Computed values

Q: What does r2SCAN+rVV10 give for Ga at the Ge position in orthorhombic GeSe?
A: The minimum Ga–Se interatomic distance in charge state +1 is 2.33 Å, the Ga off-site displacement, q = +1 is 0.89 Å, the minimum Ga–Se interatomic distance in charge state 0 is 2.52 Å, the Ga off-site displacement, q = 0 is 0.18 Å, the minimum Ga–Se interatomic distance in charge state -1 is 2.68 Å and the Ga off-site displacement, q = -1 is 0.35 Å.

Q: What does r2SCAN+rVV10 give for the reaction O-[C6H11]* + HfCl4 → O-HfCl3* + [C6H11]Cl at a full inhibitor layer of 3-hexyne (bound by hexyne + H* → C6H11*; 2.8 per nm²), less one molecule per cell, on Cu2O(100) with 5.6 bridging OH per nm² (a model of copper's native oxide) (1.43 nm² cell) (remark: not checked against measurements; a surface atom is drawn up, over an unknown barrier; other bonds change too)?
A: The energy of the separated products relative to the separated reactants is 1.56 eV.

Task: estimate the harmonic transition-state theory on RPBE//rev-vdW-DF2 result for COH* dissociation into OH* and C* on the Al-terminated Al3Ti(110) surface (remark: a lower minimum than the products' lies just after the saddle).
Answer: common logarithm of the rate constant of the back reaction in s⁻¹ per site, at 300 °C and unit coverages -1.5

Q: What does ωB97M-V//PBE0-D3(BJ) give for the gas-phase reaction Nb(OEt)5 + H2O → Nb(OH)(OEt)4 + EtOH (remark: not checked against measurements; the saddle lies below the separated products; the reactants first form a complex; the barrier from the reactants' complex may be much higher)?
A: The one-step activation enthalpy at 298 K relative to the separated reactants is -18.9 kJ mol⁻¹, the Gibbs free energy of activation at 298 K and 1 bar (one step, relative to separated reactants) is 32 kJ mol⁻¹, the Gibbs free energy of activation at 500 K and 1 bar (one step, relative to separated reactants) is 66 kJ mol⁻¹ and the Gibbs free energy of activation at 700 K and 1 bar (one step, relative to separated reactants) is 99 kJ mol⁻¹.

Q: What does r2SCAN ΔSCF on r2SCAN+rVV10 geometries give for a surface Mo atom (bonded to O and 10 Mo, and to Cl of the adsorbate; 1.1 Å below the adsorbate-free surface's top heavy atom) beside reacted HCl (split into Cl (on Mo) and H (on Mo)) on O-covered Mo(110) (0.50 ML, threefold sites, 2×1) (surface concentration Γ = 0.89 nm⁻²) (remark: other products may be lower)?
A: The Mo 3d5/2 core-level binding energy (CLBE, Fermi-level reference, aligned to one measured peak) is 228.11 eV, the Mo 3d5/2 binding energy shift relative to the substrate peak is 0.22 eV, the Mo 3d5/2 XPS shift due to initial-state effects, measured from the substrate's own peak is 0.36 eV and the final-state contribution to the Mo 3d5/2 core-level shift relative to the substrate peak is -0.14 eV.

Task: estimate the r2SCAN meta-GGA result for Y at the Zr position adjacent to an interstitial H atom in ordered Hf0.5Zr0.5O2 (space group Pc) (polar orthorhombic phase, Hf and Zr in alternate (001) planes, charge -2, C1 symmetry, atom: the defect's H, with 1 Hf, 1 Zr, 5 O and 1 Y as neighbours).
Answer: single-atom spring constant k_max along the stiffest direction with all other atoms clamped 7.77 eV/Å², on-site IFC (intermediate axis, other atoms fixed) 5.47 eV/Å², on-site IFC (softest axis, other atoms fixed) 4.29 eV/Å² and decrease in harmonic zero-point energy on replacing hydrogen with deuterium 67 meV

Q: What does transition-state theory on rev-vdW-DF2//r2SCAN+rVV10 give for the reaction HfCp(NMe2)3 → Hf(C5H5)(NMe2)2* + NMe2* (HfCp(NMe2)3 = (cyclopentadienyl)tris(dimethylamido)hafnium) at a full inhibitor layer of 1-octanethiol (bound by OctSH → C8H17S* + ½ H2; 6.1 per nm²) on bare Cu(111) (1.48 nm² cell, gas at 10 Pa) (remark: not checked against measurements; a surface atom is drawn up, over an unknown barrier; from a constrained structure, not a true saddle; its electronic state is in doubt; the final products' energy is unknown; with estimated vibrations)?
A: The log10 of the site-normalized net reaction rate in s⁻¹ at 150 °C, with competing channels neglected is -52.7, the log10 of the site-normalized net reaction rate in s⁻¹ at 250 °C, with competing channels neglected is -43.7 and the log10 of the site-normalized net reaction rate in s⁻¹ at 350 °C, with competing channels neglected is -37.5.

Task: estimate the HSE06 (relaxed in HSE06) result for interstitial hydrogen in amorphous InGaZnO4 quenched at 270 K/ps (S8 (168-atom structural model)) (remark: a learned potential made the glass; the activation energy is too high, to judge by measurements).
Answer: long-range diffusion barrier relative to the most stable site, q = +1 1.22 eV

Q: What does scalar-relativistic Hartree-Fock give for the isolated neutral B–Rb diatomic system (lowest-lying state found, measured from the free-atom dissociation limit) (remark: not checked against measurements)?
A: The E_int at R = 0.4 Å is 815.1 eV, the E_int at R = 0.45 Å is 593.7 eV, the E_int at R = 0.5 Å is 443.0 eV, the E_int at R = 0.6 Å is 264.4 eV, the E_int at R = 0.7 Å is 168.9 eV and the E_int at R = 0.8 Å is 110.8 eV.

Q: What does DFT (PBEsol) give for monoclinic (P21/c) Hf0.5Zr0.5O2 with Pb on 3.12% of the cation sites and compensating vacancies on 1.56% of the O sites (stress-free, one quasi-random Zr16Hf15PbO63 cell) (remark: not checked against measurements)?
A: The mean high-frequency relative permittivity is 5.23.

Task: estimate the harmonic transition-state theory on optB88-vdW//rev-vdW-DF2 result for Ti(HCl)NCl3(a) → TiNCl3(a) + HCl(a), TiN(100), N/Ti termination (remark: the same calculation in rev-vdW-DF2 missed its lab check on barriers; freeing the products takes more than this barrier; only an estimate, as no saddle converged; a reactant or product has no intact minimum).
Answer: log10(k_f/s⁻¹) at 200 °C 10.2, log10(k_f/s⁻¹) at 300 °C 10.6 and log10(k_f/s⁻¹) at 400 °C 10.9

Q: What does r2SCAN+rVV10 give for a Cl atom (in Cl3Ti; bonded to Ti) of reacted TiCl4 (split into Cl3Ti (on Co and Si) and Cl (on Co and Si)) on Si-terminated bare CoSi2(111) surface (outermost trilayer Si-Co-Si) (surface concentration Γ = 0.91 nm⁻²) (remark: other products may be lower)?
A: The chlorine–titanium bond length is 2.23 Å and the vertical distance above the highest heavy atom of the adsorbate-free surface is 3.2 Å.